DFT results

Calculations on a carbon substitutional on nitrogen (C_N) (site 2 of 4) in Ga6AlN7 (I-4m2, no. 119) (C doping level: 7.14%) with AK13 yield a largest spin moment on one atom of 0.299 μB.